ωB97M-V//r2SCAN+rVV10 run on amorphous SiO2 with 4.1 OH per nm², tricarbonyl(trimethylenemethane)ruthenium adsorbed on a full inhibitor layer of pivalic acid (bound by tBuCOOH + OH* → C5H9O2* + H2O; 2.8 per nm²), less one molecule per cell,, 1.45 nm² cell (remark: not checked against measurements; one patch of a glass that a learned potential made; the slab has a lower form) finished: energy change on adsorption of the intact molecule (negative if bound) = -0.76 eV
rev-vdW-DF2//r2SCAN+rVV10 run on bare (0001) face of ruthenium, pentakis(dimethylamido)tantalum adsorbed on a full inhibitor layer of acetic acid (bound by AcOH → C2H3O2* + ½ H2; 7.6 per nm²), 1.57 nm² supercell (remark: not checked against measurements) finished: energy change on adsorption of the intact molecule (negative if bound) = -0.54 eV
HSE06-D3(BJ)//r2SCAN+rVV10 run on amorphous Si3N4 surface with 4.3 NH2 nm⁻² and 4.3 NH nm⁻², tetraisopropoxohafnium adsorbed, 2.33 nm² supercell (remark: not checked against measurements; one patch of a glass that a learned potential made; the slab has a lower form) finished: energy change on adsorption of the intact molecule (negative if bound) = -2.15 eV
rev-vdW-DF2//r2SCAN+rVV10 run on amorphous Al2O3 with 7.2 OH/nm², Mo(CO)6 adsorbed on a full inhibitor layer of CF3COOH (bound by CF3COOH + OH* → C2O2F3* + H2O; 3.6 per nm²), less one molecule per cell,, 1.11 nm² supercell (remark: not checked against measurements; one patch of a glass that a learned potential made; the slab has a lower form) finished: energy change on adsorption of the intact molecule (negative if bound) = -0.78 eV
rev-vdW-DF2//r2SCAN+rVV10 run on bare (110) face of tungsten, (cyclopentadienyl)trimethoxohafnium adsorbed on a full inhibitor layer of bis(dimethylamino)dimethylsilane (bound by SiMe2(NMe2)2 → SiC4H12N* + C2H6N*; 1.3 per nm²), 1.48 nm² supercell (remark: not checked against measurements) finished: energy change on adsorption of the intact molecule (negative if bound) = -0.53 eV
r2SCAN+rVV10 run on amorphous HfO2 with 6.7 OH/nm², (cyclopentadienyl)tris(dimethylamido)hafnium adsorbed on a full inhibitor layer of hexanethiol (bound by HexSH + OH* → C6H13S* + H2O; 4.2 per nm²), 1.19 nm² supercell (remark: not checked against measurements; one patch of a glass that a learned potential made) finished: energy change on adsorption of the intact molecule (negative if bound) = -0.69 eV